First-principles data

crystal	case	theory	remark	lower bound on the base-10 logarithm of the uptake rate on Ru(0001) relative to SiO$_2$ at 150 °C	lower bound on the base-10 logarithm of the uptake rate on Ru(0001) relative to SiO$_2$ at 250 °C	lower bound on the base-10 logarithm of the uptake rate on Ru(0001) relative to SiO$_2$ at 350 °C	upper bound on log10 of the uptake-rate ratio, Ru(0001) to SiO$_2$, at 150 °C	upper bound on log10 of the uptake-rate ratio, Ru(0001) to SiO$_2$, at 250 °C	upper bound on log10 of the uptake-rate ratio, Ru(0001) to SiO$_2$, at 350 °C
pristine Ru(0001) compared to a-SiO$_2$ with a surface OH density of 4.1 per nm²	initial uptake of tricarbonyl(1,3-cyclohexadiene)ruthenium after the inhibitor aniline (100 Pa; a full layer wherever it stays), precursor pressure at the surface 10 Pa	transition-state theory on optB88-vdW//r2SCAN+rVV10 (no better than guessing on published processes)	r2SCAN+rVV10 missed its lab check on sticking probabilities; first steps on ideal surfaces, not a film's selectivity; one patch of a glass that a learned potential made; the limits are for a further step that takes 1 s or no time; the slab has a lower form; this approach missed its lab check on selectivity; uptake on Ru(0001) is rough; uptake on SiO2 may be too low	1.5	2.3	2.8	10.0	10.7	9.7